{"compound": "La(Hf) substitutional point defect at the 180° domain wall with (010) wall plane in FE orthorhombic Pca2_1 Hf₀.₅Zr₀.₅O₂", "system": "with the tetragonal pattern reversed and the polar layers in register, which is locally Pbca, cations ordered in planes that alternate along c, at +1% biaxial strain across the polar axis, charge -1, defect at (0, 0, 0) of the non-polar parent's cell, one defect per 53 Å² of wall, wall moving with oxygen crossing the cation plane", "method": "HSE06 on r2SCAN+rVV10 geometries", "remark": "not checked against measurements", "barrier for the same area of wall without the defect [eV]": 0.897}
{"compound": "Y substituting for Hf paired with an O vacancy at the 180° domain wall on (100) in polar orthorhombic (Pca2₁) Hf₀.₅Zr₀.₅O₂", "system": "with the tetragonal pattern reversed and the polar layers in register, cations ordered in planes that alternate along c, charge +1, defect at (0, 0, 0) and (-0.25, -0.25, -0.25) of the non-polar parent's cell, 3-fold O site, one defect per 51 Å² of wall, wall moving with oxygen crossing the cation plane", "method": "HSE06 on r2SCAN+rVV10 geometries", "remark": "not checked against measurements", "barrier for the same area of wall without the defect [eV]": 0.106}
{"compound": "a vacancy of O at the 180° domain wall on (010) in polar orthorhombic (Pca21) HfO2", "system": "with the tetragonal pattern kept and the polar layers in register, at -1% biaxial strain across the polar axis, charge +2, defect at (0.25, 0.25, 0.25) of the non-polar parent's cell, 4-fold O site, one defect per 53 Å² of wall, wall moving with oxygen staying in its cation tetrahedron", "method": "LDA on r2SCAN+rVV10 geometries", "remark": "not checked against measurements", "barrier for the same area of wall without the defect [eV]": 0.128}
{"compound": "N in place of O at the 180° domain wall on (010) in polar orthorhombic (Pca21) HfO2", "system": "with the tetragonal pattern reversed and the polar layers in register, which is locally Pbca, charge -1, defect at (0.25, 0.25, 0.25) of the non-polar parent's cell, 4-fold O site, one defect per 53 Å² of wall, wall moving with oxygen crossing the cation plane", "method": "LDA on r2SCAN+rVV10 geometries", "remark": "not checked against measurements", "barrier for the same area of wall without the defect [eV]": 0.840}
{"compound": "Hf in place of Al at the 180° domain wall on (21-30) in wurtzite AlN", "system": "an IDB* with a kink every 2½ cells, whose step moves those kinks, at +4% biaxial strain across the polar axis, charge +1, one defect per 83 Å² of wall", "method": "LDA on r2SCAN+rVV10 geometries", "remark": "not checked against measurements", "barrier for the same area of wall without the defect [eV]": 0.598}
{"compound": "Al substituting for Hf paired with an O vacancy at the 180° domain wall on (010) in polar orthorhombic (Pca2₁) HfO₂", "system": "with the tetragonal pattern reversed and the polar layers in register, which is locally Pbca, charge +1, defect at (0, 0, 0) and (0.25, -0.25, 0.25) of the non-polar parent's cell, 3-fold O site, one defect per 53 Å² of wall, wall moving with oxygen staying in its cation tetrahedron", "method": "LDA on r2SCAN+rVV10 geometries", "remark": "not checked against measurements", "barrier for the same area of wall without the defect [eV]": 1.975}
{"compound": "Y in place of Hf paired with a vacancy of O at the 180° domain wall on (100) in polar orthorhombic (Pca21) HfO2", "system": "with the tetragonal pattern reversed and the polar layers in register, charge +1, defect at (0, 0, 0) and (0.25, -0.25, -0.25) of the non-polar parent's cell, 3-fold O site, one defect per 51 Å² of wall, wall moving with oxygen crossing the cation plane", "method": "r2SCAN on r2SCAN+rVV10 geometries", "remark": "not checked against measurements", "barrier for the same area of wall without the defect [eV]": 0.090}
{"compound": "Sc in place of Al paired with a vacancy of N at the 180° domain wall on (21-30) in wurtzite AlN", "system": "an IDB* with a kink every 2½ cells, whose step moves those kinks, charge +1, defect at (0.333, 0.667, 0) and (-0.333, 0.333, 0) of the non-polar parent's cell, one defect per 82 Å² of wall", "method": "PBEsol on r2SCAN+rVV10 geometries", "remark": "not checked against measurements", "barrier for the same area of wall without the defect [eV]": 0.940}
{"compound": "V_O at the 180° (100) DW in polar o-phase Hf₀.₅Zr₀.₅O₂ (Pca2_1)", "system": "with the tetragonal pattern reversed and the polar layers in register, cations ordered in planes that alternate along c, charge +2, defect at (0.25, 0.25, 0.25) of the non-polar parent's cell, 4-fold O site, one defect per 51 Å² of wall, wall moving with oxygen crossing the cation plane", "method": "LDA on r2SCAN+rVV10 geometries", "remark": "not checked against measurements", "barrier for the same area of wall without the defect [eV]": 0.138}
{"compound": "Al_Hf point defect in Pca21-Hf₀.₅Zr₀.₅O₂, located at the 90° domain wall (head-to-tail configuration, wall plane (011))", "system": "a twin that exchanges b and c, by the operation (a,c,b), cations ordered in planes that alternate along a, charge -1, defect at (0, 0, 0) of the non-polar parent's cell, one defect per 75 Å² of wall, wall moving with oxygen staying in its cation tetrahedron", "method": "r2SCAN on r2SCAN+rVV10 geometries", "remark": "not checked against measurements", "barrier for the same area of wall without the defect [eV]": 0.054}